First-principles data

Task: estimate the RPBE against the same mixture result for Li6Ba2Au (P4mm) (compare: mixture).
Answer: energy above the competing-phase mixture (RPBE) 32 meV atom⁻¹

Task: estimate the RPBE against the same mixture result for tetragonal Hf$_2$PdH$_2$ (I4/mmm) (compare: mixture).
Answer: energy above the competing-phase mixture (RPBE) 37 meV atom⁻¹

Task: estimate the RPBE against the same mixture result for trigonal K$_3$NaB$_3$N$_3$ (P3) (compare: mixture).
Answer: energy above the competing-phase mixture (RPBE) 40 meV atom⁻¹

Q: What does RPBE against the same mixture give for ReO3-type calcium hexafluorozirconate (compare: mixture)?
A: The energy above the competing-phase mixture (RPBE) is -126 meV atom⁻¹.

Q: What does RPBE against the same mixture give for Fe2B3 (P63/mmc) (compare: mixture)?
A: The energy above the competing-phase mixture (RPBE) is 71 meV atom⁻¹.